formula  space group  functional  largest atomic moment [μB]  magnetisation [T]  lead of parallel spins over the best other order [meV per magnetic atom]
V3O4F2  Pmn21  r²SCAN+U  1.49  0.61  13